{"formula": "clean Ru(0001) surface", "case": "surface Ru atom (bonded to 9 Ru, and to N and Al of the adsorbate; 0.1 Å above the adsorbate-free surface's top heavy atom; one of 3 alike) beside intact adsorbed Al(NMe2)3, coverage 0.99 × 10¹⁴ cm⁻²", "xc": "r2SCAN ΔSCF on r2SCAN+rVV10 geometries", "remark": "its lab check passed, but had no case like this", "Fermi-referenced Ru 3d5/2 XPS binding energy calibrated to a single measured peak [eV]": 279.79, "Ru 3d5/2 core-level shift with respect to the substrate line [eV]": -0.21, "Ru 3d5/2 core-level shift excluding final-state screening, relative to the same line of the substrate [eV]": -0.21, "final-state relaxation term in BE(Ru 3d5/2) − BE(substrate Ru 3d5/2) [eV]": 0.00}
{"formula": "bare RuAl (110) substrate", "case": "surface Ru atom (bonded to 6 Al and 4 Ru, and to F of the adsorbate; 0.1 Å above the adsorbate-free surface's top heavy atom) beside reacted SiMe3F (split into C2H6FSi (on Ru) and CH3 (on Ru)), coverage 1.00 × 10¹⁴ cm⁻²", "xc": "PBEsol ΔSCF on r2SCAN+rVV10 geometries", "remark": "its lab check passed, but had no case like this; its calibration, in a metal, may not carry over; other products may be lower", "Fermi-referenced Ru 3d5/2 XPS binding energy calibrated to a single measured peak [eV]": 278.74}